beta-ZrSi by r²SCAN (remark: doubtful) → mean Fermi velocity 5.014 10⁵ m/s
HfPtCu2 (P4/mmm, #123) by OFR2 (remark: doubtful) → mean Fermi velocity 3.095 10⁵ m/s